At the DFT (r2SCAN) level, HfMnIr2Co2Al2 in P-4m2 shows a density of electronic states g(E) within roughly 0.4 eV on either side of the Fermi level of 0.235 states/eV per atom, an electron spin polarization in an energy window around E_F of 51.00 % and a maximum spin magnetic moment on a single atom of 3.410 Bohr magnetons.
According to r2SCAN+SOC, a substitutional rhodium impurity at the iridium site in B2 IrAl in Pm-3m, cubic (1-in-16 replacement) has a density of electronic states g(E) within roughly 0.4 eV on either side of the Fermi level of 0.309 states/eV per atom.
At the WC level, a substitutional zirconium impurity at the titanium site (site 3 of 4) in O3 Ti1 V1 in P1, triclinic (1-in-8 replacement) (remark: not the ground state) shows a density of electronic states g(E) within roughly 0.4 eV on either side of the Fermi level of 0.545 states/eV per atom, an electron spin polarization in an energy window around E_F of 21.47 %, a net spin magnetization integrated over the cell of 14.07 Bohr magnetons and a maximum spin magnetic moment on a single atom of 1.930 Bohr magnetons.
According to DFT (r2SCAN), In3 Mg3 Ni1 Rh2 in P-62m, hexagonal has a density of electronic states g(E) within roughly 0.4 eV on either side of the Fermi level of 0.432 states/eV per atom.
According to hybrid DFT (HSE06), Ni5 Si1 in P-62m, hexagonal has a density of electronic states g(E) within roughly 0.4 eV on either side of the Fermi level of 0.704 states/eV per atom.
At the DFT (PBEsol) level, a substitutional zirconium impurity at the titanium site in C3 Nb3 Ta2 Ti1 in R3, rhombohedral (1-in-4 replacement) shows a density of electronic states g(E) within roughly 0.4 eV on either side of the Fermi level of 0.562 states/eV per atom.
According to DFT (PBEsol), Au2 In1 Zn2 in P4/mbm, tetragonal has a density of electronic states g(E) within roughly 0.4 eV on either side of the Fermi level of 0.301 states/eV per atom.
At the HISS level, Cu substituting for Rh in NbRh3 in Pm-3m (8.33% Cu) shows a density of electronic states g(E) within roughly 0.4 eV on either side of the Fermi level of 0.425 states/eV per atom.
At the WC level, Hf2TiRu in P4/mmm shows a density of electronic states g(E) within roughly 0.4 eV on either side of the Fermi level of 1.157 states/eV per atom.
At the DFT (r2SCAN) level, HfPdGe in P63mc shows a density of electronic states g(E) within roughly 0.4 eV on either side of the Fermi level of 0.238 states/eV per atom.
According to DFT (PBEsol), N substituting for S (4-fold site) in Ag2V3S6Te in P-62m (5.56% N) has a density of electronic states g(E) within roughly 0.4 eV on either side of the Fermi level of 0.392 states/eV per atom.
According to DFT (r2SCAN), Ac3La in Pm-3m has a density of electronic states g(E) within roughly 0.4 eV on either side of the Fermi level of 1.572 states/eV per atom, a modulus of rigidity (Hill average) of 9.61 GPa, a VRH-averaged elastic modulus E of 25.18 GPa, a mixing energy relative to Ac and La in the Fm-3m structure of 7.499 meV/atom, a Hill-averaged Poisson ratio of 0.311 and a longitudinal wave velocity of the polycrystalline aggregate of 2.119 km s⁻¹.
According to MS1, a substitutional tellurium impurity at the selenium site (site 1 of 4) in 6R-tantalum diselenide (1-in-16 replacement) (remark: doubtful: the cells may differ in a second way, such as a distortion that only some of them made, so their differences needn't come from the stated change) has a density of electronic states g(E) within roughly 0.4 eV on either side of the Fermi level of 0.510 states/eV per atom.
According to PBEsol+SOC, Cu1 In1 in P4/mmm, tetragonal has a density of electronic states g(E) within roughly 0.4 eV on either side of the Fermi level of 0.341 states/eV per atom.
At the SCAN+rVV10 level, a neutral interstitial oxygen atom in Nb2 Rh3 Ta1 in P4/mmm, tetragonal (periodic cell with 24 atoms) shows a density of electronic states g(E) within roughly 0.4 eV on either side of the Fermi level of 0.689 states/eV per atom.
At the SCAN+rVV10 level, Al1 Mg1 Y1 in P31m, trigonal shows a density of electronic states g(E) within roughly 0.4 eV on either side of the Fermi level of 0.334 states/eV per atom.